First-principles data

Sr2SiSe4 (space group Pnma, #62)
functional: HSEsol
calculated electronic band gap: 3.37 eV